Computed values

CsTbTe₄ (P4/nbm) was studied in r²SCAN, where its lattice contribution to the thermal conductivity at 300 K, maximized over direction (Boltzmann equation, r2SCAN functional) equals 1.24 W/mK.
Within r2SCAN+rVV10, BeHg₃Te₄ (P4̄3m) is found to have a lattice contribution to the thermal conductivity at 300 K, maximized over direction (Boltzmann equation, r2SCAN functional) of 0.77 W/mK.
HgMg₂S₃ (Cmc2₁) (temperature: 300) was studied in r2SCAN+rVV10, where its lattice contribution to the thermal conductivity at 300 K, maximized over direction (Boltzmann equation, r2SCAN functional) equals 2.91 W/mK, its isotropic average of the lattice thermal conductivity tensor at 300 K without isotopic disorder (phonon Boltzmann equation, r2SCAN meta-GGA) equals 2.34 W/mK, its τ_4ph⁻¹/τ_tot⁻¹ for heat-carrying modes (r2SCAN-BTE, T = 300 K) equals 27.4 %, its Λ50 at 300 K (phonon BTE, r2SCAN) equals 12.1 nm, its lattice thermal conductivity κa at 300 K from r2SCAN BTE calculations equals 1.91 W/mK and its lattice thermal cond. κ_latt ∥ b (T = 300 K, r2SCAN, Boltzmann eq.) equals 2.09 W/mK.
Within r²SCAN, As₃Ga₅Se₃ (Pmm2) (temperature: 300) is found to have a lattice contribution to the thermal conductivity at 300 K, maximized over direction (Boltzmann equation, r2SCAN functional) of 15.06 W/mK, an isotropic average of the lattice thermal conductivity tensor at 300 K without isotopic disorder (phonon Boltzmann equation, r2SCAN meta-GGA) of 10.44 W/mK, a τ_4ph⁻¹/τ_tot⁻¹ for heat-carrying modes (r2SCAN-BTE, T = 300 K) of 13.9 %, a Λ50 at 300 K (phonon BTE, r2SCAN) of 102.8 nm, a lattice thermal conductivity κa at 300 K from r2SCAN BTE calculations of 15.06 W/mK and a lattice thermal cond. κ_latt ∥ b (T = 300 K, r2SCAN, Boltzmann eq.) of 6.38 W/mK.
rock-salt YAs (Fm-3m) (temperature: 300, grain: 20) was studied in r²SCAN (remark: without scattering by electrons; metallic, and in good metals electrons carry most of the heat; the lattice part leaves out scattering by electrons, so may be too high), where its lattice contribution to the thermal conductivity at 300 K, maximized over direction (Boltzmann equation, r2SCAN functional) equals 38.26 W/mK, its isotropic average of the lattice thermal conductivity tensor at 300 K without isotopic disorder (phonon Boltzmann equation, r2SCAN meta-GGA) equals 38.26 W/mK, its lattice thermal conductivity κa at 300 K from r2SCAN BTE calculations equals 38.26 W/mK, its lattice thermal cond. κ_latt ∥ b (T = 300 K, r2SCAN, Boltzmann eq.) equals 38.26 W/mK and its κL,c(300 K) from DFT (r2SCAN) + phonon BTE equals 38.26 W/mK.
Within r²SCAN, Cu₂MgS₄Si (I4̄2m) is found to have a lattice contribution to the thermal conductivity at 300 K, maximized over direction (Boltzmann equation, r2SCAN functional) of 6.32 W/mK.
Sr4Se3S (R-3m) was studied in r2SCAN+rVV10, where its lattice contribution to the thermal conductivity at 300 K, maximized over direction (Boltzmann equation, r2SCAN functional) equals 9.08 W/mK.
Within r²SCAN, IPZn₂ (Pna2₁) (temperature: 300) is found to have a lattice contribution to the thermal conductivity at 300 K, maximized over direction (Boltzmann equation, r2SCAN functional) of 0.82 W/mK, an isotropic average of the lattice thermal conductivity tensor at 300 K without isotopic disorder (phonon Boltzmann equation, r2SCAN meta-GGA) of 0.74 W/mK, a τ_4ph⁻¹/τ_tot⁻¹ for heat-carrying modes (r2SCAN-BTE, T = 300 K) of 26.3 %, a Λ50 at 300 K (phonon BTE, r2SCAN) of 3.4 nm, a lattice thermal conductivity κa at 300 K from r2SCAN BTE calculations of 0.70 W/mK and a lattice thermal cond. κ_latt ∥ b (T = 300 K, r2SCAN, Boltzmann eq.) of 0.67 W/mK.
Within r²SCAN, Sc2UO6 (P-31m) (temperature: 300) is found to have a lattice contribution to the thermal conductivity at 300 K, maximized over direction (Boltzmann equation, r2SCAN functional) of 10.96 W/mK, an isotropic average of the lattice thermal conductivity tensor at 300 K without isotopic disorder (phonon Boltzmann equation, r2SCAN meta-GGA) of 10.05 W/mK, a τ_4ph⁻¹/τ_tot⁻¹ for heat-carrying modes (r2SCAN-BTE, T = 300 K) of 2.5 %, a Λ50 at 300 K (phonon BTE, r2SCAN) of 40.1 nm, a lattice thermal conductivity κa at 300 K from r2SCAN BTE calculations of 9.59 W/mK and a lattice thermal cond. κ_latt ∥ b (T = 300 K, r2SCAN, Boltzmann eq.) of 9.59 W/mK.
Within r²SCAN, N₂OSr₃Zn (P4/mmm) is found to have a lattice contribution to the thermal conductivity at 300 K, maximized over direction (Boltzmann equation, r2SCAN functional) of 5.60 W/mK.
Ga₄InSb₅ (Imm2) (temperature: 300) was studied in r²SCAN, where its lattice contribution to the thermal conductivity at 300 K, maximized over direction (Boltzmann equation, r2SCAN functional) equals 18.94 W/mK, its isotropic average of the lattice thermal conductivity tensor at 300 K without isotopic disorder (phonon Boltzmann equation, r2SCAN meta-GGA) equals 16.38 W/mK, its τ_4ph⁻¹/τ_tot⁻¹ for heat-carrying modes (r2SCAN-BTE, T = 300 K) equals 14.1 %, its Λ50 at 300 K (phonon BTE, r2SCAN) equals 358.5 nm, its lattice thermal conductivity κa at 300 K from r2SCAN BTE calculations equals 18.94 W/mK and its lattice thermal cond. κ_latt ∥ b (T = 300 K, r2SCAN, Boltzmann eq.) equals 14.12 W/mK. Experimentally, Ga0.8In0.2Sb (alloy, F-43m) has a thermal conductivity of 0.068 W/(cm K) (polycrystal, 300 K).
GaGeNSr₂ (P2₁/m) was studied in r2SCAN+rVV10, where its lattice contribution to the thermal conductivity at 300 K, maximized over direction (Boltzmann equation, r2SCAN functional) equals 5.98 W/mK.
Within r²SCAN, wollastonite (CaSiO3) (P-1) is found to have a lattice contribution to the thermal conductivity at 300 K, maximized over direction (Boltzmann equation, r2SCAN functional) of 5.74 W/mK.
Within r2SCAN+rVV10, chalcopyrite AgInS2 (I-42d) is found to have a lattice contribution to the thermal conductivity at 300 K, maximized over direction (Boltzmann equation, r2SCAN functional) of 0.72 W/mK.
Within r²SCAN, AsCdPSi (I2₁2₁2₁) is found to have a lattice contribution to the thermal conductivity at 300 K, maximized over direction (Boltzmann equation, r2SCAN functional) of 9.20 W/mK.
half-Heusler ZrNiSn (F-43m) was studied in r²SCAN, where its lattice contribution to the thermal conductivity at 300 K, maximized over direction (Boltzmann equation, r2SCAN functional) equals 17.87 W/mK and its lattice thermal conductivity enhancement on isotopic purification at 300 K (r2SCAN) equals 11.54 %.
Within r2SCAN+rVV10, Cd₃HgTe₄ (I4̄2m) is found to have a lattice contribution to the thermal conductivity at 300 K, maximized over direction (Boltzmann equation, r2SCAN functional) of 1.24 W/mK.
CdMgTe₄Zn₂ (I4̄) (temperature: 300) was studied in r2SCAN+rVV10, where its lattice contribution to the thermal conductivity at 300 K, maximized over direction (Boltzmann equation, r2SCAN functional) equals 6.75 W/mK, its isotropic average of the lattice thermal conductivity tensor at 300 K without isotopic disorder (phonon Boltzmann equation, r2SCAN meta-GGA) equals 6.79 W/mK, its τ_4ph⁻¹/τ_tot⁻¹ for heat-carrying modes (r2SCAN-BTE, T = 300 K) equals 20.4 %, its Λ50 at 300 K (phonon BTE, r2SCAN) equals 228.8 nm, its lattice thermal conductivity κa at 300 K from r2SCAN BTE calculations equals 6.75 W/mK and its lattice thermal cond. κ_latt ∥ b (T = 300 K, r2SCAN, Boltzmann eq.) equals 6.75 W/mK.
Within r²SCAN, Ag2MgGeS4 (Pc) (temperature: 300) is found to have a lattice contribution to the thermal conductivity at 300 K, maximized over direction (Boltzmann equation, r2SCAN functional) of 0.64 W/mK, an isotropic average of the lattice thermal conductivity tensor at 300 K without isotopic disorder (phonon Boltzmann equation, r2SCAN meta-GGA) of 0.59 W/mK, a τ_4ph⁻¹/τ_tot⁻¹ for heat-carrying modes (r2SCAN-BTE, T = 300 K) of 25.8 %, a Λ50 at 300 K (phonon BTE, r2SCAN) of 16.8 nm, a lattice thermal conductivity κa at 300 K from r2SCAN BTE calculations of 0.63 W/mK and a lattice thermal cond. κ_latt ∥ b (T = 300 K, r2SCAN, Boltzmann eq.) of 0.54 W/mK.
Within r2SCAN+rVV10, wurtzite-derived magnesium germanium nitride is found to have a lattice contribution to the thermal conductivity at 300 K, maximized over direction (Boltzmann equation, r2SCAN functional) of 68.78 W/mK.
Within r²SCAN, GaAl7O12 (R-3) is found to have a lattice contribution to the thermal conductivity at 300 K, maximized over direction (Boltzmann equation, r2SCAN functional) of 20.54 W/mK.
Within r²SCAN, Ag2O3 (Fdd2) is found to have a lattice contribution to the thermal conductivity at 300 K, maximized over direction (Boltzmann equation, r2SCAN functional) of 33.54 W/mK and a fraction of bulk lattice thermal conductivity retained at a grain size of 50 nm at 300 K (r2SCAN) of 37 %.
Mg₅Se₄Te (I4̄m2) was studied in r2SCAN+rVV10, where its lattice contribution to the thermal conductivity at 300 K, maximized over direction (Boltzmann equation, r2SCAN functional) equals 13.49 W/mK.
Within r²SCAN, anatase titanium(IV) oxide (I4₁/amd) is found to have a lattice contribution to the thermal conductivity at 300 K, maximized over direction (Boltzmann equation, r2SCAN functional) of 11.93 W/mK.